Calculations on substitutional Ca on the Ga site at the 180° domain wall lying in the (10-10) plane of wurtzite GaN (zigzag IDB* wall, defect charge q = -1, A_wall = 99 Å² per defect, flat-wall switching path) with PBEsol on r2SCAN+rVV10 geometries (remark: not checked against measurements; uncorrected for its images' field, which can attract the wall) yield a barrier for the wall to step through the defect (easier direction) of 3.235 eV, a barrier for the wall to step through the defect (harder direction) of 3.599 eV, a highest overall climb for the wall to pass the defect (easier direction) of 3.568 eV and a highest overall climb for the wall to pass the defect (harder direction) of 3.599 eV. Calculations on bond scission in SiH2Cl2* yielding SiHCl2* + H* on Si-terminated CoSi2(111) after adsorption of an additional 16.1 Si atoms nm⁻² (slab cell with a surface area of 1.12 nm²) with RPBE//rev-vdW-DF2 yield a reverse activation barrier from the separately adsorbed products of 1.41 eV and an energy of the transition state relative to the gas-phase reactant of 0.93 eV. Calculations on the complex formed by substitutional Ga and a C interstitial defect (Ga(Si)–C(i)) in Si (μ_tot(q = +1) = 0 μB, μ_tot(q = 0) = 1 μB, q = 0 in a metastable atomic configuration) with r2SCAN (remark: it has rearranged away from the named sites; such values missed their lab check) yield a relaxation energy (charge +1, from the geometry of charge 0) of 0.43 eV. With RPBE on r2SCAN+rVV10 geometries, we obtain for one yttrium atom on an unsupported, defect-free monolayer of 1T-PtSe2 (remark: the same calculation in r2SCAN+rVV10 missed its lab check; may not be converged) an energy relative to the free atom (at the transition state for passing through) of -3.17 eV. With PBE0-D3(BJ) on r2SCAN+rVV10 geometries, we obtain for one triplet O2 molecule in Si30C10O55H30 model of organosilicate glass (SiCOH) with a methyl-to-silicon ratio of 1:3 (bottleneck of one cell, d(center–nearest atom) = 1.83 Å in the unperturbed host, guest–host d_min = 2.46 Å for O···H) (remark: not checked against measurements; the glass is a bond-switching model; the search can miss sites where the gas takes an electron or reacts) a barrier to permeation (highest point of the easiest path through the glass, relative to the free gas) of 0.02 eV and a barrier to diffusion (highest point of the easiest path through the glass, relative to the lowest site) of 0.18 eV. With ωB97X-D3(BJ), we obtain for gaseous CF2ClBr⁺ (doublet, cation of: bromochlorodifluoromethane) a F-C-F angle of 113 degrees. Calculations on an isolated neutral C–Y atom pair (screened-to-unscreened ratio of the internuclear potential, for the lowest state found) with scalar-relativistic r2SCAN (remark: not checked against measurements) yield a screening function (0.125 Å apart) of 0.404, a screening function (0.15 Å apart) of 0.350, a screening function (0.2 Å apart) of 0.271, a screening function (0.25 Å apart) of 0.220, a screening function (0.3 Å apart) of 0.178 and a screening function (0.35 Å apart) of 0.143. With r2SCAN+rVV10, we obtain for polar o-phase ZrO2 (Pca2_1) doped with Sc on 6.25% of cation sites, with 1.56% of the O sites vacant for charge compensation and a further 3.12% vacant uncompensated (σ = 0, single SQS configuration, Zr30Sc2O61) a density of 5.842 g/cm³ and an effective polar phonon frequency of 305 cm-1. Calculations on an O atom (bonded to 1 In and 3 Zn at 2.01 to 2.06 Å) in amorphous InGaZnO4 (cooled at 270 K/ps) (defect-free, quenched sample 5) with r2SCAN (remark: such values missed their lab check; a learned potential made the glass; the sign means little, as η is near 1) yield a quadrupole coupling C_Q of ¹⁷O of 1.78 MHz and a field-gradient asymmetry η of 0.97. With r2SCAN, we obtain for an O atom (bonded to 1 Ga and 3 Zn; 3.97 Å from the defect) at an O vacancy (charge +2; the missing O was bonded to 4 Zn; nearest metals Zn at 2.2 Å, Zn at 2.6 Å, Zn at 3.0 Å, Ga at 3.1 Å and Zn at 3.2 Å) in non-crystalline Ga-Zn oxide of metal composition Ga:Zn = 1:2 (remark: such values missed their lab check; a learned potential made the glass) a quadrupole coupling C_Q of ¹⁷O of -2.08 MHz and a field-gradient asymmetry η of 0.59. Calculations on a Pca2_1 ZrO2 (110) slab in vacuum (8 cation layers) (polarization along c, NH3 adsorbed on both sides, 3 per side per 37 Å² surface cell) with r2SCAN+rVV10 (remark: not checked against measurements) yield an effective coordination number in cation layer 1 (counted from the surface, mean of both faces) of 6.3, an effective coordination number in cation layer 2 (counted from the surface, mean of both faces) of 6.6, an effective coordination number in cation layer 3 (counted from the surface, mean of both faces) of 6.8 and an effective coordination number in cation layer 4 (counted from the surface, mean of both faces) of 6.7. Calculations on the reaction Ru(tmm)(CO)3 → Ru(CO)3* + tmm* (Ru(tmm)(CO)3 = tricarbonyl(trimethylenemethane)ruthenium) on OH-terminated disordered RuO2 layer on Ru(0001) at 3.8 OH/nm², modelling native ruthenium oxide (in-plane cell area 1.57 nm²) with r2SCAN+rVV10 (remark: this method missed its lab check on barriers; includes a change of the surface's moments; one patch of a glass that a learned potential made; the adsorbed molecule has a nearly broken bond) yield an activation barrier (from the adsorbed state) of 1.99 eV. With r2SCAN, we obtain for an O atom (bonded to 4 Zn; 3.18 Å from the defect) at an O vacancy (charge 0; the missing O was bonded to 1 Ga and 2 Zn; nearest metals Ga at 1.6 Å, Zn at 1.7 Å, Zn at 2.4 Å, Zn at 2.8 Å and Zn at 2.8 Å) in non-crystalline Ga-Zn oxide of metal composition Ga:Zn = 1:5 (remark: such values missed their lab check; a learned potential made the glass) a quadrupole coupling C_Q of ¹⁷O of 1.37 MHz and a field-gradient asymmetry η of 0.85. With LAK on r2SCAN geometries, we obtain for a Zn atom (bonded to 5 O; 2.47 Å from the defect) at an O vacancy holding two H (charge 0; as two H on metals; the missing O was bonded to 2 In and 1 Ga; nearest metals In at 1.8 Å, Ga at 2.1 Å, In at 2.4 Å, Ga at 3.1 Å and Zn at 3.4 Å) in amorphous indium gallium zinc oxide with an atomic ratio of In:Ga:Zn = 3:1:2 (remark: such values missed their lab check; a learned potential made the glass; includes a lasting rearrangement of the glass) a quadrupole coupling C_Q of ⁶⁷Zn of -30.1 MHz. With HSE06 on r2SCAN geometries, we obtain for an O atom (bonded to 2 In and 2 Zn; 3.51 Å from the defect) at an O vacancy holding one H (charge +1; as H on metal; the missing O was bonded to 2 In and 2 Zn; nearest metals Zn at 2.0 Å, Zn at 2.1 Å, In at 2.1 Å, In at 2.4 Å and Zn at 3.4 Å) in non-crystalline In-Zn oxide of metal composition In:Zn = 1:2 (remark: such values missed their lab check; a learned potential made the glass) a quadrupole coupling C_Q of ¹⁷O of 2.30 MHz. Calculations on orthorhombic LaInO3 (space group Pnma) with LDA yield a static permittivity (at 0 K) of 24.7. With r2SCAN on HSE06 geometries, we obtain for Si on N's site in wurtzite AlN (space group P63mc) (charge +2, spin 3/2, about C3v symmetry, nucleus: N with 4 Al at 1.84 to 1.90 Å, 3.39 Å from the atom with the most spin, mean of 3 alike) a quadrupole coupling eQVzz/h of ¹⁴N of 0.19 MHz and a net spin on the atom (in its Voronoi cell) of 0.044 electrons. Calculations on Ag at the C position (Ag(C)) in 4H-SiC (space group P63mc) (4H, hex. C site, net charge +3, 1E+20 defects/cc, excl. free-carrier scattering) with r2SCAN + T-matrix and Boltzmann transport (remark: this method missed its lab check on dopants that give free carriers; the defect's scattering is probably a little low) yield a lattice thermal conductivity at 300 K (perpendicular to c) of 153 W/(m K) and a lattice thermal conductivity at 300 K (along c) of 138 W/(m K). With r2SCAN, we obtain for an O atom (bonded to 1 Ga and 3 Zn; 2.95 Å from the defect) at an O vacancy (charge 0; the missing O was bonded to 1 In and 3 Zn; nearest metals Zn at 1.5 Å, Zn at 1.7 Å, In at 1.9 Å, Zn at 2.5 Å and Zn at 3.6 Å) in amorphous indium gallium zinc oxide with an atomic ratio of In:Ga:Zn = 1:1:4 (remark: not checked against measurements; a learned potential made the glass; with the core hole its sign may differ) an initial-state O 1s binding-energy shift (relative to its element's mean in the defect-free film) of 0.18 eV and an initial-state O 1s binding-energy shift (relative to the same atom without the defect) of -0.10 eV. Calculations on (O2)_i in amorphous In–Ga–Zn–O (In:Ga:Zn = 3:2:1) (site: beside a void, form at q = 0: triplet O2, metal bonds: none on either O, E_C − E_F = 0 eV, reference: O2(g)) with HSE06 (relaxed in HSE06) (remark: a learned potential made the glass; not checked against measurements, and a related check on crystals missed; without dispersion; one site in one model) yield a formation energy (charge 0) of 0.45 eV and a formation energy (charge -1) of 0.64 eV. With ωB97X-D3(BJ), we obtain for gaseous RhCp(CO)(PF3) (name: carbonyl(cyclopentadienyl)(trifluorophosphine)rhodium) a shortest Rh-C distance (center to ligand) of 1.862 Å, a longest Rh-C distance (center to ligand) of 2.291 Å, a Rh-P distance of 2.125 Å, a C-Rh-Cp angle of 135 degrees, a C-Rh-P angle of 91 degrees and a Cp-Rh-P angle of 134 degrees. Calculations on tetrakis(dimethylamido)hafnium adsorbed on a full inhibitor layer of HCOOH (bound by HCOOH → CHO2* + ½ H2; 7.6 per nm²), less one molecule per cell, on bare Ru(0001) slab (10 Pa gas pressure, 1.57 nm² cell) with transition-state theory on r2SCAN+rVV10 (remark: not checked against measurements; with estimated vibrations) yield a log10 of the equilibrium fractional coverage by the intact molecule, ignoring reactions (250 °C) of -6.9. With detailed balance with unit sticking on optB88-vdW//rev-vdW-DF2, we obtain for SiBr3I(ads) on Si-terminated MoSi2(112), tetragonal phase (remark: the same calculation in rev-vdW-DF2 missed its lab check on binding energies; an adsorbate has partly split) a log10 of the desorption rate constant in s⁻¹ (200 °C) of 4.4, a log10 of the desorption rate constant in s⁻¹ (300 °C) of 6.4 and a log10 of the desorption rate constant in s⁻¹ (400 °C) of 7.8. Calculations on the reaction TaCl5* + AlH2* → TaCl4* + AlH2Cl* on the Al-terminated Al3Ta(110) surface with harmonic transition-state theory on r2SCAN+rVV10//rev-vdW-DF2 (remark: the same calculation in rev-vdW-DF2 missed its lab check on barriers; the program warned about an electronic state) yield a log10 of the backward rate constant in s⁻¹ (300 °C, per site at unit coverages) of -1.0. With B2GP-PLYP-D3(BJ)//ωB97X-D3(BJ), we obtain for the gas-phase dissociation YMeCl2 → YMeCl + Cl (remark: not checked against measurements) a bond dissociation energy at 0 K of 5.29 eV. Calculations on a shorted capacitor of tetragonal (P4mm) PbTiO3 (001) between Pt(001) electrodes (16 cation planes thick, ending in TiO2 below and PbO above, fcc Pt strained to fit the film, abrupt single-domain model, at the top electrode) with r2SCAN+rVV10 (remark: this method missed its lab check; a band edge is near the Fermi level in r2SCAN+rVV10, so carriers may spill into the film; includes any change in the interface's bonding) yield a change in the electron barrier on polarization switching (pointing away from the electrode minus toward it) of 0.24 eV, a change in the electron barrier on polarization switching (pointing away from the electrode minus toward it, scaled to a thick film) of 0.27 eV and an effective screening length of 0.013 Å. Calculations on HfO2 in the tetragonal P42/nmc structure with Mg replacing 3.12% of the cations, charge-balanced by vacancies on 1.56% of the O sites (epitaxially strained to the (001) plane of the polar phase at -3% biaxial strain, in its own lowest-energy orientation, single Hf31MgO63 SQS) with PBEsol (remark: not checked against measurements; the tetragonal cell is distorted, and is tetragonal only on average) yield a shortest edge of the pseudocubic cell of 4.865 Å, a middle edge of the pseudocubic cell of 5.064 Å and a longest edge of the pseudocubic cell of 5.228 Å. With r2SCAN-D4//ωB97X-D3(BJ), we obtain for the gas-phase oxidative addition Pt(CH3)2(cod) + H2O → PtH(CH3)2(cod)(OH) (cod: 1,5-cyclooctadiene) (remark: the same calculation in ωB97M-V missed its lab check on transition metals' reaction enthalpies; the path may end in a higher isomer of the product) a reaction enthalpy at 298 K of 85.5 kJ/mol. Calculations on an In atom (bonded to 6 O at 2.11 to 2.32 Å) in amorphous indium gallium zinc oxide with an atomic ratio of In:Ga:Zn = 4:1:1 (non-defective cell, melt-quench realization 3) with HSE06 on r2SCAN geometries (remark: such values missed their lab check, which had only other elements; a learned potential made the glass) yield a quadrupole coupling C_Q of ¹¹⁵In of -225 MHz. Calculations on the gas-phase abstraction Ir(EtCp)(cod) + H → Ir(cyclo[C(CH2CH2)CHCHCHCH])(cod) + H2 (cod: 1,5-cyclooctadiene) with PBE0-D3(BJ)//ωB97X-D3(BJ) (remark: the same calculation in ωB97M-V missed its lab check on transition metals' reaction enthalpies) yield a reaction enthalpy at 298 K of -6.3 kJ/mol. Calculations on the gas-phase reaction SiCl3(NEt2) → SiCl3 + NEt2 with a collision-limit estimate on CCSD(T)//PBE0-D3(BJ) (remark: not checked against measurements) yield a log10 of an upper bound on the high-pressure rate constant in s⁻¹ (200 °C) of -25.6, a log10 of an upper bound on the high-pressure rate constant in s⁻¹ (300 °C) of -17.7 and a log10 of an upper bound on the high-pressure rate constant in s⁻¹ (400 °C) of -12.1. Calculations on Si substituting for Co at the coincidence interface of Si-terminated CoSi2(111) with N-terminated WC-type TaN(0001) (antisite substitution for Co at a distance of 1.5 Å from the interface plane, one antisite per 0.86 nm², 7:12 surface-cell coincidence, 10.9° rotation, strain on TaN -2.2% and -2.2%) with r2SCAN (remark: not checked against measurements; an idealized interface, with no sites tried inside the TaN; a lower structure may exist; the clean interface may be only metastable) yield a segregation energy from a substitutional site in bulk CoSi2 (negative if bound) of -0.14 eV.